Simulation summary

## ZnVO3 (Pnma), (100) surface, 7.7 Å film
HSE06 results
remark: doubtful
E_vac − E_CBM: 5.16 eV

## Zr2Ti3Ge4 (P21/c)
r²SCAN+D3(BJ)-ATM results
DOS within ~0.4 eV of EF: 0.586 states/eV per atom